Calculated properties

- γ-selenium dioxide: r²SCAN+rVV10 and r²SCAN 44 component of the elastic stiffness tensor in Voigt notation 10.1 GPa, 55 component of the elastic stiffness tensor in Voigt notation 13.0 GPa, 66 component of the elastic stiffness tensor in Voigt notation 17.2 GPa
- Ga2ZnTe2Se2 (C2): r²SCAN+rVV10 and r²SCAN 44 component of the elastic stiffness tensor in Voigt notation 35.0 GPa, 55 component of the elastic stiffness tensor in Voigt notation 16.5 GPa, 66 component of the elastic stiffness tensor in Voigt notation 32.8 GPa, 15 component of the elastic stiffness tensor in Voigt notation -1.6 GPa, 25 component of the elastic stiffness tensor in Voigt notation -0.1 GPa, 35 component of the elastic stiffness tensor in Voigt notation -0.1 GPa
- Bi6ZrO8(PO4)2 (C2): DFT-r2SCAN 44 component of the elastic stiffness tensor in Voigt notation 34.7 GPa, 55 component of the elastic stiffness tensor in Voigt notation 35.6 GPa, 66 component of the elastic stiffness tensor in Voigt notation 4.5 GPa, 15 component of the elastic stiffness tensor in Voigt notation -13.1 GPa, 25 component of the elastic stiffness tensor in Voigt notation -8.3 GPa, 35 component of the elastic stiffness tensor in Voigt notation -13.3 GPa
- Ga2Se2S (Cc): DFT-r2SCAN 46 component of the elastic stiffness tensor in Voigt notation -0.6 GPa
- WMg2SrN4 (Pmn2_1): DFT-r2SCAN 44 component of the elastic stiffness tensor in Voigt notation 33.8 GPa, 55 component of the elastic stiffness tensor in Voigt notation 66.6 GPa, 66 component of the elastic stiffness tensor in Voigt notation 67.9 GPa
- ordered SnSe0.5S1.5 (Pm): r²SCAN+rVV10 and r²SCAN 11 component of the elastic stiffness tensor in Voigt notation 27.4 GPa, 12 component of the elastic stiffness tensor in Voigt notation 11.4 GPa, 13 component of the elastic stiffness tensor in Voigt notation 11.6 GPa, 22 component of the elastic stiffness tensor in Voigt notation 128 GPa, 23 component of the elastic stiffness tensor in Voigt notation 34.4 GPa, 33 component of the elastic stiffness tensor in Voigt notation 128 GPa
- Mn3B7O13F boracite: r²SCAN+U and HSE06 11 component of the elastic stiffness tensor in Voigt notation 282 GPa, 12 component of the elastic stiffness tensor in Voigt notation 101 GPa, 13 component of the elastic stiffness tensor in Voigt notation 78.9 GPa, 33 component of the elastic stiffness tensor in Voigt notation 199 GPa, 44 component of the elastic stiffness tensor in Voigt notation 82.7 GPa, 14 component of the elastic stiffness tensor in Voigt notation -11.0 GPa
- Al3CuAs2Se2 (P-4m2): DFT-r2SCAN 11 component of the elastic stiffness tensor in Voigt notation 136 GPa, 12 component of the elastic stiffness tensor in Voigt notation 31.7 GPa, 13 component of the elastic stiffness tensor in Voigt notation 56.8 GPa, 33 component of the elastic stiffness tensor in Voigt notation 104 GPa, 44 component of the elastic stiffness tensor in Voigt notation 47.0 GPa, 66 component of the elastic stiffness tensor in Voigt notation 24.2 GPa
- AgBaB3S6 (Cc): DFT-r2SCAN 11 component of the elastic stiffness tensor in Voigt notation 64.5 GPa, 12 component of the elastic stiffness tensor in Voigt notation 29.4 GPa, 13 component of the elastic stiffness tensor in Voigt notation 19.7 GPa, 22 component of the elastic stiffness tensor in Voigt notation 68.6 GPa, 23 component of the elastic stiffness tensor in Voigt notation 17.3 GPa, 33 component of the elastic stiffness tensor in Voigt notation 21.2 GPa
- Sn2MgLa6S14 (P3): DFT-r2SCAN 11 component of the elastic stiffness tensor in Voigt notation 102 GPa, 12 component of the elastic stiffness tensor in Voigt notation 35.5 GPa, 13 component of the elastic stiffness tensor in Voigt notation 48.1 GPa, 33 component of the elastic stiffness tensor in Voigt notation 71.3 GPa, 44 component of the elastic stiffness tensor in Voigt notation 36.2 GPa, 14 component of the elastic stiffness tensor in Voigt notation -2.8 GPa
- MoV2TiO6 (R3): r²SCAN+U and HSE06 15 component of the elastic stiffness tensor in Voigt notation 32.5 GPa
- SnZnAsP (I2_12_12_1): DFT-r2SCAN 11 component of the elastic stiffness tensor in Voigt notation 101 GPa, 12 component of the elastic stiffness tensor in Voigt notation 50.7 GPa, 13 component of the elastic stiffness tensor in Voigt notation 50.3 GPa, 22 component of the elastic stiffness tensor in Voigt notation 103 GPa, 23 component of the elastic stiffness tensor in Voigt notation 50.0 GPa, 33 component of the elastic stiffness tensor in Voigt notation 105 GPa
- ordered AlSb0.5P0.5 (P-4m2): r²SCAN+rVV10 and r²SCAN 11 component of the elastic stiffness tensor in Voigt notation 134 GPa, 12 component of the elastic stiffness tensor in Voigt notation 28.5 GPa, 13 component of the elastic stiffness tensor in Voigt notation 52.9 GPa, 33 component of the elastic stiffness tensor in Voigt notation 108 GPa, 44 component of the elastic stiffness tensor in Voigt notation 50.4 GPa, 66 component of the elastic stiffness tensor in Voigt notation 27.8 GPa
- wurtzite-derived beta-copper gallium oxide: DFT-r2SCAN 44 component of the elastic stiffness tensor in Voigt notation 1.0 GPa, 55 component of the elastic stiffness tensor in Voigt notation 13.9 GPa, 66 component of the elastic stiffness tensor in Voigt notation 6.6 GPa
- Cu3NbTe2Se2 (Cmm2): r²SCAN+rVV10 and r²SCAN 11 component of the elastic stiffness tensor in Voigt notation 88.5 GPa, 12 component of the elastic stiffness tensor in Voigt notation 24.4 GPa, 13 component of the elastic stiffness tensor in Voigt notation 21.4 GPa, 22 component of the elastic stiffness tensor in Voigt notation 68.8 GPa, 23 component of the elastic stiffness tensor in Voigt notation 19.6 GPa, 33 component of the elastic stiffness tensor in Voigt notation 78.0 GPa
- V3Sr2O9 (Cc): r²SCAN+U and HSE06 11 component of the elastic stiffness tensor in Voigt notation 175 GPa, 12 component of the elastic stiffness tensor in Voigt notation 54.9 GPa, 13 component of the elastic stiffness tensor in Voigt notation 68.7 GPa, 22 component of the elastic stiffness tensor in Voigt notation 191 GPa, 23 component of the elastic stiffness tensor in Voigt notation 62.9 GPa, 33 component of the elastic stiffness tensor in Voigt notation 104 GPa
- CaZn2WN4 (Pmn21): DFT-r2SCAN 11 component of the elastic stiffness tensor in Voigt notation 225 GPa, 12 component of the elastic stiffness tensor in Voigt notation 122 GPa, 13 component of the elastic stiffness tensor in Voigt notation 107 GPa, 22 component of the elastic stiffness tensor in Voigt notation 165 GPa, 23 component of the elastic stiffness tensor in Voigt notation 79.8 GPa, 33 component of the elastic stiffness tensor in Voigt notation 200 GPa
- TaCa2N3 (Cmc2_1): DFT-r2SCAN 11 component of the elastic stiffness tensor in Voigt notation 172 GPa, 12 component of the elastic stiffness tensor in Voigt notation 99.9 GPa, 13 component of the elastic stiffness tensor in Voigt notation 68.2 GPa, 22 component of the elastic stiffness tensor in Voigt notation 178 GPa, 23 component of the elastic stiffness tensor in Voigt notation 81.9 GPa, 33 component of the elastic stiffness tensor in Voigt notation 90.1 GPa
- Al2MgTe4 (I-4): r²SCAN+rVV10 and r²SCAN 16 component of the elastic stiffness tensor in Voigt notation 0.9 GPa
- RuZnLaSrO6 (Pc): r²SCAN and HSE06 11 component of the elastic stiffness tensor in Voigt notation 249 GPa, 12 component of the elastic stiffness tensor in Voigt notation 114 GPa, 13 component of the elastic stiffness tensor in Voigt notation 136 GPa, 22 component of the elastic stiffness tensor in Voigt notation 207 GPa, 23 component of the elastic stiffness tensor in Voigt notation 113 GPa, 33 component of the elastic stiffness tensor in Voigt notation 235 GPa
- MgPt3S6O24 (R3): r²SCAN and HSE06 11 component of the elastic stiffness tensor in Voigt notation 91.5 GPa, 12 component of the elastic stiffness tensor in Voigt notation 30.0 GPa, 13 component of the elastic stiffness tensor in Voigt notation 36.3 GPa, 33 component of the elastic stiffness tensor in Voigt notation 69.4 GPa, 44 component of the elastic stiffness tensor in Voigt notation 38.7 GPa, 14 component of the elastic stiffness tensor in Voigt notation -2.8 GPa
- Zn3CaO4 (Cm): DFT-r2SCAN 44 component of the elastic stiffness tensor in Voigt notation 22.5 GPa, 55 component of the elastic stiffness tensor in Voigt notation 16.3 GPa, 66 component of the elastic stiffness tensor in Voigt notation 29.0 GPa, 15 component of the elastic stiffness tensor in Voigt notation 3.2 GPa, 25 component of the elastic stiffness tensor in Voigt notation 0.2 GPa, 35 component of the elastic stiffness tensor in Voigt notation 1.7 GPa
- TaRhGe (F-43m): DFT-r2SCAN 11 component of the elastic stiffness tensor in Voigt notation 274 GPa, 12 component of the elastic stiffness tensor in Voigt notation 164 GPa, 44 component of the elastic stiffness tensor in Voigt notation 101 GPa
- MgSrSi2P4 (I-4): DFT-r2SCAN 11 component of the elastic stiffness tensor in Voigt notation 143 GPa, 12 component of the elastic stiffness tensor in Voigt notation 56.5 GPa, 13 component of the elastic stiffness tensor in Voigt notation 46.3 GPa, 33 component of the elastic stiffness tensor in Voigt notation 51.3 GPa, 44 component of the elastic stiffness tensor in Voigt notation 36.1 GPa, 66 component of the elastic stiffness tensor in Voigt notation 21.8 GPa
- Ti6Sr2O11N2 (Cm): DFT-r2SCAN 46 component of the elastic stiffness tensor in Voigt notation 13.2 GPa
- CuBe2GaTe4 (I-42m): r²SCAN+rVV10 and r²SCAN 11 component of the elastic stiffness tensor in Voigt notation 91.1 GPa, 12 component of the elastic stiffness tensor in Voigt notation 43.7 GPa, 13 component of the elastic stiffness tensor in Voigt notation 44.3 GPa, 33 component of the elastic stiffness tensor in Voigt notation 91.7 GPa, 44 component of the elastic stiffness tensor in Voigt notation 44.3 GPa, 66 component of the elastic stiffness tensor in Voigt notation 43.8 GPa
- CsVO5Se (P2_1): DFT-r2SCAN 11 component of the elastic stiffness tensor in Voigt notation 34.0 GPa, 12 component of the elastic stiffness tensor in Voigt notation 17.8 GPa, 13 component of the elastic stiffness tensor in Voigt notation 18.6 GPa, 22 component of the elastic stiffness tensor in Voigt notation 49.9 GPa, 23 component of the elastic stiffness tensor in Voigt notation 29.3 GPa, 33 component of the elastic stiffness tensor in Voigt notation 47.0 GPa
- orthorhombic barium metaniobate (C222_1): DFT-r2SCAN 11 component of the elastic stiffness tensor in Voigt notation 158 GPa, 12 component of the elastic stiffness tensor in Voigt notation 39.4 GPa, 13 component of the elastic stiffness tensor in Voigt notation 30.7 GPa, 22 component of the elastic stiffness tensor in Voigt notation 227 GPa, 23 component of the elastic stiffness tensor in Voigt notation 86.9 GPa, 33 component of the elastic stiffness tensor in Voigt notation 202 GPa
- BaBePO4F (Cc): DFT-r2SCAN 46 component of the elastic stiffness tensor in Voigt notation -3.1 GPa
- GaBiTe (Pm): r²SCAN+rVV10 and r²SCAN 44 component of the elastic stiffness tensor in Voigt notation 7.3 GPa, 55 component of the elastic stiffness tensor in Voigt notation 4.7 GPa, 66 component of the elastic stiffness tensor in Voigt notation 20.9 GPa, 15 component of the elastic stiffness tensor in Voigt notation 1.9 GPa, 25 component of the elastic stiffness tensor in Voigt notation -2.7 GPa, 35 component of the elastic stiffness tensor in Voigt notation -0.5 GPa
- As2Te2O9 (Cc): DFT-r2SCAN 44 component of the elastic stiffness tensor in Voigt notation 36.1 GPa, 55 component of the elastic stiffness tensor in Voigt notation 36.5 GPa, 66 component of the elastic stiffness tensor in Voigt notation 35.7 GPa, 15 component of the elastic stiffness tensor in Voigt notation -15.9 GPa, 25 component of the elastic stiffness tensor in Voigt notation -3.4 GPa, 35 component of the elastic stiffness tensor in Voigt notation -2.8 GPa
- InNi2SbO6 (R3): r²SCAN+U and HSE06 15 component of the elastic stiffness tensor in Voigt notation -3.3 GPa